Pd2Bi (P63/mmc): calculated and measured properties

Band gap
- calculated, r2SCAN+rVV10: 0.00 eV
- experiment: 0 eV (B8_1, a metal, no gap)